Simulation summary

| Crystal | Space group | Case | experiment | Functional | Work function [eV] |
|---|---|---|---|---|---|
| NiSi | Pmmn | (010) surface, 9.8 Å film | NiSi (Pnma): work function 4.84 eV | r²SCAN | 5.0 |